When the band of the symmetric Ir-O stretch of OH bonded to two Ir (one mode per cell) at the reacting site after the step H2O → OH* + H* (H2O dissociates at a bond to H) on clean Ir(111) (slab model with a cell area of 1.0 nm²) is calculated with PBEsol (remark: not checked against measurements; the product may have lower forms), the absolute IR intensity A per cell (E-field perpendicular to the surface) is 3.5 km/mol.